Computed values

RPBE run on migration of Cl along a Σ3 [1-10](112) symmetric tilt grain boundary in fcc-Ir (remark: the same calculation in r2SCAN missed its lab check) finished: migration barrier of the pair of substitutional Cl and a vacancy on Ir sites (along [1-10]) = 2.00 eV, migration barrier of the pair of substitutional Cl and a vacancy on Ir sites (along [11-1]) = 2.08 eV, migration barrier of the Cl interstitial or interstitialcy (along [1-10]) = 0.95 eV, migration barrier of the Cl interstitial or interstitialcy (along [11-1]) = 2.68 eV
r2SCAN with HSE06 band edges run on ordered Mg0.125Zn0.875Se (F-43m), B_{i}, an ordered alloy, in the growth that favours it most, with chemical potentials relative to the elements of 0 eV for B (remark: a lower state may be missing; the guest may have taken a host atom's site; not checked against measurements) finished: formation energy with Fermi level at valence band top (charge +3) = 0.74 eV
r2SCAN+rVV10 run on rock salt GaN with Be on 12.5% of the cation sites and Si on 12.5% of the cation sites, stress-free, one quasi-random Ga36Be6Si6N48 cell (remark: this method missed its lab check) finished: energy relative to the wurtzite phase = 879.4 meV per formula unit
RPBE//rev-vdW-DF2 run on SiHI2 adsorbed on the N(CH3)2-precovered Si-terminated Mo3Si(110) surface (3.7 N(CH3)2/nm²), 1.35 nm² cell (remark: the same calculation in rev-vdW-DF2 missed its lab check on clean surfaces; the layer rearranges into a higher form than its reference, and a lower one may exist; an adsorbed state may be short-lived; the search may have missed a lower arrangement of the layer) finished: change in adsorption energy from the clean surface (positive if weaker) = 1.23 eV
HSE06 hybrid DFT run on α-quartz GeO2 (P3121), N on O's site next to N on O's site, charge +1, spin 1/2, about C1 symmetry, nucleus: Ge with 3 O at 1.72 to 1.75 Å and 1 N at 1.96 Å, 3.04 Å from the atom with the most spin finished: quadrupole coupling eQVzz/h of ⁷³Ge = -31.6 MHz, field-gradient asymmetry η = 0.43, net spin on the atom (in its Voronoi cell) = 0.009 electrons, net s spin on the atom (in its PAW sphere) = -0.001 electrons, net p spin on the atom (in its PAW sphere) = -0.001 electrons, net d spin on the atom (in its PAW sphere) = 0.004 electrons
rev-vdW-DF2 run on CH3CH2I on Ru(0001) with 1.3 cod nm⁻² preadsorbed, 1.59 nm² cell, cod: 1,5-cyclooctadiene finished: net Bader charge on the adsorbate = 0.02 e, work function change on adsorption = -0.30 eV, highest harmonic wavenumber of the adsorbate = 3030 cm-1
PBE0-D3(BJ)/SMD//B3LYP-D4 run on transformation of HF plus HfF3(NH2) into NH3 plus HfF4 under aqueous conditions, undissociated molecules at 1 mol/L in pure water, no explicit solvent (remark: checked against only a few measurements; the continuum hydrates HF too weakly) finished: Gibbs energy of reaction at 25 °C = -109.7 kJ/mol
B3LYP-D4/C-PCM run on Ge–O bond cleavage in Ge(SiH3)3-OH (a cluster model of SiGe) by F⁻ in aqueous solution, 3 further explicit waters, etchant at 1 mol/L, associative path (remark: this method missed its lab check; rough, as its top isn't a saddle) finished: Gibbs energy rise at 25 °C (between the two points that set ωB97M-V's barrier) = 81.6 kJ/mol
HISS + one-dimensional multiphonon theory with HSE06 coupling run on β-gallium oxide, (Va_{Ga} + F_{O}) complex, on the Ga site with 4 O neighbours at a mean 1.84 Å and the O site with 3 Ga neighbours at a mean 1.91 Å, net spin 3 μB at charge +1 and 2 μB at charge 0, in a metastable form at charge 0 (remark: the spin is unsure; the host also self-traps holes; other routes probably dominate; such values missed their lab check badly, and real capture can be far faster) finished: direct multiphonon capture cross-section at 300 K (hole capture at charge 0) = 4.3e-18 cm²
RPBE on rescaled rev-vdW-DF2 geometries run on F-covered Cu(111) surface, 5.9 F atoms/nm² (remark: the same calculation in rev-vdW-DF2 missed its lab check on pure metals) finished: mean adsorption energy per F atom (F taken from gaseous HF minus ½ H2, negative if exothermic) = -0.01 eV
rev-vdW-DF2//r2SCAN+rVV10 run on clean Si(001)-(2×1) surface, reaction B(CH3)3(g) → B(CH3)2* + CH3* (dissociative adsorption; the two halves go to the two atoms of one dimer) at whichever two nearby dimer atoms give the lowest path (bare Si and bare Si), 2.36 nm² cell (remark: not checked against measurements) finished: adsorption energy before reaction (negative if bound) = -0.68 eV, reaction energy (from the separated reactants to the product) = -1.97 eV
HSE06 on r2SCAN geometries run on Ga-Zn-O in the amorphous phase (Ga:Zn at. ratio 2:1), O atom (bonded to 2 Ga and 1 Zn; 2.88 Å from the defect) at an O vacancy holding two H (charge 0; as two H on metals; the missing O was bonded to 2 Ga and 1 Zn; nearest metals Ga at 1.7 Å, Ga at 1.9 Å, Zn at 2.0 Å, Zn at 3.0 Å and Ga at 3.1 Å) (remark: such values missed their lab check; a learned potential made the glass) finished: quadrupole coupling C_Q of ¹⁷O = 6.35 MHz
r2SCAN+rVV10 run on otherwise bare Si(001)-2×1 with a single-atomic-layer Ge termination, reaction PHC(CH3)3* → PC(CH3)3* + H* (decomposition of an adsorbed fragment; the group's H moves to a surface Ge atom that is three or more bonds from its site, and its P atom bonds to a surface Ge atom that is two bonds from its site) at the two atoms of one dimer (Ge-PHC(CH3)3 and Ge-H), 2.36 nm² cell (remark: not checked against measurements) finished: reaction energy (to the product, at the best site found) = -0.06 eV
harmonic transition-state theory on optB88-vdW//rev-vdW-DF2 run on HCOOH* dissociation into HCO* and OH* on Cl-precovered Mo(321) (7.2 Cl/nm²), 1.11 nm² cell (remark: the same calculation in rev-vdW-DF2 missed its lab check on clean surfaces' barriers; any barrier to entering the layer is left out) finished: log10 of the reaction probability per collision from the gas (300 °C, if the layer doesn't block it) = -0.2
HSE06-D3(BJ)//r2SCAN+rVV10 run on SnF4 (001), ligand transfer F* + Sn(acac)2 → acac* + SnF(acac), which hands acac to a top Sn atom (originally bonded to 6 F), 1.65 nm² cell (remark: r2SCAN+rVV10 missed its lab check on barriers; a higher saddle may lie on the way; the saddle covers only a later part of the step) finished: activation barrier (from the start of the path) = 0.03 eV, transition-state energy (relative to the separated reactants) = -1.34 eV, overall barrier (largest rise from any state to a later one, desorption included) = 0.79 eV
ωB97M-V/SMD//B3LYP-D4 with no outer waters run on aqueous [Au(C2H4NO2)(OH)]⁻, linear, singlet, ligand bound by 1 amine N; ligand, in any protonation state: glycinate finished: HOMO energy = -9.306 eV, LUMO energy (may be a diffuse state) = 1.042 eV, continuum solvation energy = -313.7 kJ/mol, dipole moment (about the center of mass) = 13.00 D
r2SCAN+rVV10//rev-vdW-DF2 run on the reaction CN* → C* + N* on Al/Cu-terminated η2-CuAl(001) (axes b < c < a) (remark: the same calculation in rev-vdW-DF2 missed its lab check) finished: activation barrier from the adsorbed reactant = 3.01 eV
r2SCAN with HSE06 band edges run on ferroelectric lithium tantalate (R3c), Rh_{Li}, in the growth that favours it most, with chemical potentials relative to the elements of 0 eV for Rh and -3.09 eV for Li (remark: not checked against measurements) finished: formation energy with Fermi level at valence band top (charge +4) = -8.09 eV, formation energy with Fermi level at valence band top (charge +3) = -6.90 eV, formation energy with Fermi level at valence band top (charge +2) = -5.32 eV, formation energy with Fermi level at valence band top (charge +1) = -1.52 eV, formation energy with Fermi level at valence band top (charge 0) = 2.21 eV, formation energy with Fermi level at valence band top (charge -1) = 6.77 eV
collision-limit rate theory on PW6B95-D3(BJ)//ωB97X-D3(BJ) run on reaction of Ni(NH2)Cl with NH3 to form Ni(NH2)2 and HCl in the gas phase (remark: the same calculation in ωB97M-V missed its lab check on rates; no saddle was found, and the real rate may be far lower) finished: log10 of an upper bound on the rate constant in cm³ molecule⁻¹ s⁻¹ (100 °C, high-pressure limit) = -24.6, log10 of an upper bound on the rate constant in cm³ molecule⁻¹ s⁻¹ (200 °C, high-pressure limit) = -21.4, log10 of an upper bound on the rate constant in cm³ molecule⁻¹ s⁻¹ (300 °C, high-pressure limit) = -19.3, log10 of an upper bound on the rate constant in cm³ molecule⁻¹ s⁻¹ (400 °C, high-pressure limit) = -17.8
r2SCAN on HSE06 geometries run on Si2N2O (Cmc21), C on N's site next to P on Si's site, charge +1, spin 1/2, about C1 symmetry, nucleus: P with 1 O at 1.56 Å, 2 N at 1.63 to 1.65 Å and 1 C at 1.73 Å, part of the defect, 1.73 Å from the atom with the most spin (remark: the isotropic part lacks core polarization) finished: isotropic ³¹P hyperfine coupling a = -76.8 MHz, axial ³¹P hyperfine coupling b (A∥ = a + 2b) = 3.69 MHz
RPBE on rescaled rev-vdW-DF2 geometries run on substitutional Rh at the Mo site 4.6 Å below the Si-terminated (10-11) surface of hexagonal MoSi2 (remark: the same calculation in rev-vdW-DF2 missed its lab check on pure metals) finished: substitution energy (Rh taken from solid Rh, Mo returned to solid Mo) = 0.33 eV
DD-r2SCAN run on cubic gallium arsenide, Ag_{Ga}, net spin 1 μB at charge -1 and 0 μB at charge -2 (remark: such values missed their lab check) finished: vertical emission energy if radiative (electron capture at charge -1) = 0.63 eV, vertical photoionization energy (electron release from charge -2) = 0.83 eV, vertical emission energy if radiative (hole capture at charge -2) = 0.52 eV, vertical photoionization energy (hole release from charge -1) = 0.72 eV
r2SCAN+rVV10 run on one Fe atom on free-standing monolayer h-BN with a six-atom hole (one ring) whose 6 rim atoms each carry one H (remark: this method missed its lab check) finished: energy relative to the free atom (at the transition state for passing through) = 0.00 eV, energy relative to an adatom on the pristine sheet (at the transition state for passing through) = 0.39 eV
PBEsol + Kubo-Greenwood run on Al (Fm-3m), randomly placed Co atoms on Al sites, 2.9 per 100 lattice sites, begun with parallel moments, atoms at rest, averaged over directions finished: residual resistivity of one spin channel alone (spin parallel to the starting moments) = 19 μΩ cm, residual resistivity of one spin channel alone (spin antiparallel to the starting moments) = 19 μΩ cm
HSE06 on r2SCAN geometries run on amorphous In-Ga oxide (In:Ga = 2:1), O atom (bonded to 3 In and 1 Ga at 2.00 to 2.31 Å), defect-free, quenched sample 3 (remark: such values missed their lab check; a learned potential made the glass) finished: quadrupole coupling C_Q of ¹⁷O = -1.70 MHz
r2SCAN meta-GGA run on non-crystalline InGaZnO4, Ga atom (bonded to 4 O; 3.54 Å from the defect) at an O vacancy holding one H (charge -1; as H on metal; the missing O was bonded to 1 In and 2 Ga; nearest metals Ga at 1.7 Å, Ga at 1.8 Å, In at 2.4 Å, Zn at 2.8 Å and Zn at 3.2 Å) (remark: such values missed their lab check; a learned potential made the glass; metals trap two of the electrons, and in HSE06 such forms are almost never as stable as charge +1) finished: quadrupole coupling C_Q of ⁷¹Ga = -7.8 MHz, field-gradient asymmetry η = 0.89
HSE06 hybrid DFT run on cubic boron arsenide (F-43m), Ni_{B}, in its lowest form at each charge (remark: not checked against measurements) finished: transition level above the valence band top at a hydrostatic volume change of -1.5% (0/-1) = 0.595 eV, transition level above the valence band top at a hydrostatic volume change of +1.5% (0/-1) = 0.579 eV, transition level above the valence band top at -2% biaxial strain in the (001) plane in the most favourable orientation (0/-1) = 0.430 eV, transition level above the valence band top at +2% biaxial strain in the (001) plane in the most favourable orientation (0/-1) = 0.303 eV, transition level above the valence band top at -1% strain under uniaxial stress along [110] in the most favourable orientation (0/-1) = 0.492 eV, transition level above the valence band top at +1% strain under uniaxial stress along [110] in the most favourable orientation (0/-1) = 0.472 eV
r2SCAN ΔSCF on HSE06 geometries run on Al0.25Ga0.75N capped with Si3N4 on its polar surfaces, N atom (bonded to 1 H at 1.00 Å and 2 Si at 1.67 to 1.73 Å; bonded to the added H; 3.9 Å into the amorphous Si3N4 from the interface at the N face (000-1) of Al0.25Ga0.75N) at interstitial H (charge +1; 4.7 Å into the amorphous Si3N4 from the interface at the N face (000-1) of Al0.25Ga0.75N) in a stack (remark: atoms' shifts narrowly missed their lab check; one small model of the interface; includes this model's interface dipole) finished: core-level N 1s binding-energy shift (relative to the mean line inside the Al0.25Ga0.75N without the defect) = 0.45 eV
r2SCAN+rVV10 run on In2O3(111) (bixbyite, Ia-3, fluorinated surface, 3.4 F/nm²), ligand transfer F* + SiCl2(CH3)2 → Cl* + SiFCl(CH3)2, which hands Cl to a top In atom (originally bonded to 3 O and 3 F), 1.78 nm² cell (remark: the reagent may bind far more strongly at the surface's O) finished: zero-point correction to the activation barrier (from the adsorbed state) = 0.01 eV, zero-point correction to the adsorption energy before reaction = 0.02 eV
HISS run on (V_O + H) complex near the SiO2/4H-SiC interface, polar faces, 5.0 Å into the amorphous SiO2 from interface 1, the Si face, (0001), of 4H-SiC against SiO2 (remark: one site in one model; the same calculation in HSE06 missed its lab check) finished: transition level above valence band of 4H-SiC (+1/0) = 1.95 eV
r2SCAN meta-GGA run on ruthenium aluminide (Pm-3m), hafnium diffusion by exchange with a vacancy, on Al's site, paired with a vacancy of Al (remark: a structure wasn't relaxed in its final electronic state; in the lowest pair an atom of Ru has filled the Al vacancy and left its own site empty) finished: Bader charge of Hf (in the lowest state) = 1.58 e, magnetic moment of Hf (in the lowest state) = 0 μB, relaxation volume (in the lowest state) = 6.1 Å³, shortest Hf-Ru distance (in the lowest state) = 2.63 Å, shortest Hf-Al distance (in the lowest state) = 2.97 Å
LAK on r2SCAN geometries run on amorphous In-Ga-Zn-O (In:Ga:Zn = 5:1:3), O atom (bonded to 3 In and 1 Ga; to 2 In and 1 Ga without the defect; 2.84 Å from the defect) at interstitial H (charge -1; as H on metal; nearest metals Zn at 1.7 Å, In at 1.9 Å, In at 2.7 Å, In at 3.3 Å and Ga at 3.3 Å) (remark: such values missed their lab check; a learned potential made the glass; usually not the lowest form at this charge) finished: quadrupole coupling C_Q of ¹⁷O = 4.00 MHz